DFT results

Crystal; Symmetry; Case; Functional; Remark; Result
BeZn4S5; R3m; (11-20) surface, 3.7 Å film; DFT-PBEsol; -; E_surf 0.41 J m-2
orthorhombic PdIrSi2 (110) surface; Pmc21; 9.0 Å thin film; r2SCAN+SOC; -; work function Φ 4.58 eV
tetragonal Au2RhY; I-4m2; -; DFT-PBEsol; -; formation energy per atom -0.63 eV per atom
ScCu4P2; P42/mnm; neutral Cu-on-Sc antisite, 28-atom cell, from the pure elements; DFT-PBEsol; -; formation enthalpy 3.84 eV
monoclinic Al3In2N5 (100) surface; C2; 14.6 Å thin film; r2SCAN+D3(BJ); -; E_vac − E_VBM 4.10 eV
monoclinic Sn2Ti2TaSe10; C2/m; -; HSE06+D3(BJ); -; theoretical band gap Eg 0.00 eV
In5AlN6; P3m1; neutral Al-on-In antisite (site 4 of 5), 36-atom cell, from the pure elements; WC; doubtful: it includes the strain energy of another functional's geometry; formation enthalpy -2.65 eV
monoclinic Zn4CdMgP4; C2/m; -; DFT-PBEsol; -; "G_VRH 33.02 GPa; Young's modulus (Voigt–Reuss–Hill average) 87.19 GPa; frequency of the highest optical mode at Γ in the computed cell 310.5 cm-1; ΔH_mix relative to MgZn2P2 (P-3m1) and CdZn2P2 (P-3m1) 6.186 meV per atom; Voigt-Reuss-Hill Poisson ratio ν_VRH 0.320; aggregate compressional wave velocity VP 5.008 km/s"
MgTbNi; Cmcm; -; DFT-PBEsol; -; theoretical band gap Eg 0.00 eV
monoclinic NbHf2Sc3N6 (010) surface; C2/m; 14.1 Å thin film; DFT (LDA); -; theoretical band gap Eg 0.00 eV
CuHf6Te2; -; slab model of the (10-10) surface, ~13 Å thick, indexed on the ordered crystal's axes, outermost Hf replaced by Zr; DFT-r2SCAN; doubtful: the cells may be in different spin or electronic states, so their differences needn't come from the stated change; work function Φ 3.39 eV
hexagonal Zn6Pd3La2 (10-10) surface; P-62m; 19.8 Å thin film; DFT-r2SCAN; -; "mean nearest-neighbor separation 2.654 Å; geometric slab thickness excluding atomic radii 18.40 Å; shortest interatomic contact 2.506 Å"